First-principles data

Q: What does r2SCAN+rVV10 give for InMoO<sub>4</sub> (space group P2/c)?
A: The Wulff-averaged surface energy is 0.732 J m⁻², the area fraction of the dominant facet family in the Wulff shape is 48 %, the particle flatness (Wulff model) is 1.06, the equilibrium crystal shape (ECS) elongation is 1.1, the sphericity of the Wulff shape is 0.88 and the formation energy of a 5 nm nanoparticle is -1.941 eV per atom.

Task: estimate the DFT-r2SCAN result for Hf<sub>2</sub>TiN<sub>2</sub> (space group R-3m).
Answer: Wulff-averaged surface energy 1.641 J m⁻², area fraction of the dominant facet family in the Wulff shape 97 %, particle flatness (Wulff model) 1, equilibrium crystal shape (ECS) elongation 1.14, sphericity of the Wulff shape 0.82 and formation energy of a 5 nm nanoparticle -1.370 eV per atom